Mo(110), with half a layer of O in threefold hollows (2×1), tetrakis(dimethylamido)hafnium adsorbed on a full inhibitor layer of aniline (bound by aniline → C6H6N* + ½ H2; 3.9 per nm²), 1.82 nm² cell by rev-vdW-DF2//r2SCAN+rVV10 (remark: not checked against measurements) -> molecular ΔE_ads (negative for binding) -0.66 eV
amorphous HfO2 with 6.7×10¹⁴ OH/cm², (cyclopentadienyl)tris(dimethylamido)zirconium adsorbed on a full inhibitor layer of (dimethylamino)trimethylsilane (bound by SiMe3(NMe2) + H* → SiC3H9* + C2H7N; 2.5 per nm²), less one molecule per cell,, A = 1.19 nm² per cell by optB88-vdW//r2SCAN+rVV10 (remark: not checked against measurements; one patch of a glass that a learned potential made) -> molecular ΔE_ads (negative for binding) -1.44 eV
clean TiN(100), H2 adsorbed on a full inhibitor layer of trimethoxy(phenyl)silane (bound by SiPh(OMe)3 → SiC8H11O2* + CH3O*; 1.1 per nm²), A = 1.78 nm² per cell by rev-vdW-DF2//r2SCAN+rVV10 (remark: r2SCAN+rVV10 missed its lab check on layers' densities and losses) -> molecular ΔE_ads (negative for binding) -0.13 eV
clean ruthenium (0001) surface, bis(ethylcyclopentadienyl)ruthenium adsorbed on a full inhibitor layer of chlorotrimethylsilane (bound by SiMe3Cl → SiC3H8Cl* + ½ H2; 2.5 per nm²), less one molecule per cell,, A = 1.57 nm² per cell by r2SCAN+rVV10 (remark: not checked against measurements; a better pose may have been missed; includes a rearrangement of the surface; the inhibitors move aside, over an unknown barrier) -> molecular ΔE_ads (negative for binding) -0.49 eV
hydroxylated hexagonal La2O3(0001), with 10.0 OH per nm², HfCl4 adsorbed on a full inhibitor layer of butanethiol (bound by BuSH + OH* → C4H9S* + H2O; 5.8 per nm²), less one molecule per cell,, 1.20 nm² cell by r2SCAN+rVV10 (remark: not checked against measurements; the slab has a lower form; the surface has many forms, and lower ones may exist) -> molecular ΔE_ads (negative for binding) -0.56 eV
clean platinum (111) surface, tricarbonyl(trimethylenemethane)ruthenium adsorbed on a full inhibitor layer of acetic acid (bound by AcOH → C2H3O2* + ½ H2; 7.2 per nm²), less one molecule per cell,, A = 1.67 nm² per cell by optB88-vdW//r2SCAN+rVV10 (remark: not checked against measurements) -> molecular ΔE_ads (negative for binding) -0.68 eV
pristine cubic TaN(100), distorted, tetrakis(dimethylamido)hafnium adsorbed on a full inhibitor layer of (dimethylamino)trimethylsilane (bound by SiMe3(NMe2) → SiC5H14N* + ½ H2; 1.9 per nm²), A = 1.54 nm² per cell by optB88-vdW//r2SCAN+rVV10 (remark: not checked against measurements; its electronic state is in doubt; the ideal slab's distortion is peculiar to this cell) -> molecular ΔE_ads (negative for binding) -1.21 eV
amorphous MoO3, OH coverage 4.1 nm⁻² (native MoOx model), bis(ethylcyclopentadienyl)ruthenium adsorbed on a full inhibitor layer of 3-hexyne (bound by hexyne + H* → C6H11*; 2.7 per nm²), A = 1.46 nm² per cell by HSE06-D3(BJ)//r2SCAN+rVV10 (remark: not checked against measurements; one patch of a glass that a learned potential made) -> molecular ΔE_ads (negative for binding) -0.68 eV
bare W(110), WF6 adsorbed on a full inhibitor layer of acetylacetone (enol) (bound by Hacac → C5H7O2* + ½ H2; 2.7 per nm²), 1.48 nm² cell by rev-vdW-DF2//r2SCAN+rVV10 (remark: not checked against measurements; the adsorbed precursor is ionized, so this holds only at about one per cell) -> molecular ΔE_ads (negative for binding) -0.65 eV
amorphous SiO2 with 4.1 OH per nm², MoO2Cl2 adsorbed on a full inhibitor layer of phenol (bound by phenol + OH* → C6H5O* + H2O; 4.1 per nm²), less one molecule per cell,, 1.45 nm² cell by r2SCAN+rVV10 (remark: not checked against measurements; one patch of a glass that a learned potential made; the slab has a lower form) -> molecular ΔE_ads (negative for binding) -0.58 eV
bare Cu(111), tricarbonyl(trimethylenemethane)ruthenium adsorbed on a full inhibitor layer of 1,2,4-triazole (bound by triazole → C2H2N3* + ½ H2; 5.4 per nm²), less one molecule per cell,, 1.48 nm² cell by r2SCAN+rVV10 (remark: not checked against measurements; the inhibitors move aside, over an unknown barrier) -> molecular ΔE_ads (negative for binding) -0.61 eV
Co(0001)-(1×1)-H with H in fcc sites, Mo(CO)6 adsorbed, A = 0.84 nm² per cell by r2SCAN+rVV10 (remark: not checked against measurements) -> molecular ΔE_ads (negative for binding) -0.46 eV
wurtzite CoO(0001) with 5.7 bridging OH per nm² (a model of cobalt's native oxide), bis(dimethylamino)dimethylsilane adsorbed, 1.40 nm² cell by optB88-vdW//r2SCAN+rVV10 (remark: not checked against measurements; includes a rearrangement of the surface; this method nearly closes the oxide's gap) -> molecular ΔE_ads (negative for binding) -0.97 eV
model ruthenium native oxide, disordered RuO2 on Ru(0001), OH density 3.8 per nm², MoCl5 adsorbed on a full inhibitor layer of acetylacetone (enol) (bound by Hacac + OH* → C5H7O2* + H2O; 2.5 per nm²), A = 1.57 nm² per cell by rev-vdW-DF2//r2SCAN+rVV10 (remark: not checked against measurements; includes a rearrangement of the surface; its electronic state is in doubt; one patch of a glass that a learned potential made) -> molecular ΔE_ads (negative for binding) -1.58 eV
hydroxylated (0001) surface of wurtzite ZnO with 5.6 bridging OH groups per nm², MoF6 adsorbed, A = 1.08 nm² per cell by r2SCAN+rVV10 (remark: not checked against measurements; includes a rearrangement of the surface; the polar slab has an unscreened field) -> molecular ΔE_ads (negative for binding) -3.33 eV
amorphous Si3N4 with 4.3 NH2 and 4.3 NH per 100 Å² of surface, tricarbonyl(1,3-cyclohexadiene)ruthenium adsorbed on a full inhibitor layer of acetic acid (bound by AcOH + NH2* → C2H3O2* + NH3; 4.3 per nm²), A = 1.16 nm² per cell by ωB97M-V//r2SCAN+rVV10 (remark: not checked against measurements; one patch of a glass that a learned potential made; the slab has a lower form) -> molecular ΔE_ads (negative for binding) -0.88 eV
amorphous Al2O3 with 7.2×10¹⁴ OH/cm², (cyclopentadienyl)indium adsorbed on a full inhibitor layer of (dimethylamino)trimethylsilane (bound by SiMe3(NMe2) + H* → SiC3H9* + C2H7N; 2.7 per nm²), less one molecule per cell,, A = 1.11 nm² per cell by ωB97M-V//r2SCAN+rVV10 (remark: not checked against measurements; one patch of a glass that a learned potential made; the slab has a lower form) -> molecular ΔE_ads (negative for binding) -0.99 eV
hydroxylated rutile SnO2(110), with 4.7 terminal OH and 4.7 bridging OH per nm², RuO4 adsorbed, 1.29 nm² cell by ωB97M-V//r2SCAN+rVV10 (remark: not checked against measurements; sensitive to the slab's thickness) -> molecular ΔE_ads (negative for binding) -0.44 eV
Si0.5Ge0.5(100)-(2×1), with one Cl on each dimer atom, SiCl4 adsorbed, 1.22 nm² cell by r2SCAN+rVV10 (remark: not checked against measurements; one random arrangement of the alloy) -> molecular ΔE_ads (negative for binding) -0.29 eV
bare C54-phase TiSi2(001), H2O adsorbed on a full inhibitor layer of butylphosphonic acid (bound by BuPO3H2 → PC4H10O3* + H*; 3.8 per nm²), A = 1.57 nm² per cell by RPBE//r2SCAN+rVV10 (remark: r2SCAN+rVV10 missed its lab check on layers' densities and losses; includes a rearrangement of the surface; the slab has a lower form) -> molecular ΔE_ads (negative for binding) 0.20 eV
bare TiC(100), tricarbonyl(trimethylenemethane)ruthenium adsorbed on a full inhibitor layer of butanethiol (bound by BuSH → C4H9S* + H*; 2.5 per nm²), less one molecule per cell,, 1.21 nm² cell by r2SCAN+rVV10 (remark: not checked against measurements) -> molecular ΔE_ads (negative for binding) -1.62 eV
hydroxylated monoclinic ZrO2(-111), with 4.5 bridging OH per nm², tetrakis(dimethylamido)zirconium adsorbed on a full inhibitor layer of acetic acid (bound by AcOH + OH* → C2H3O2* + H2O; 4.5 per nm²), 1.33 nm² cell by rev-vdW-DF2//r2SCAN+rVV10 (remark: not checked against measurements) -> molecular ΔE_ads (negative for binding) -0.81 eV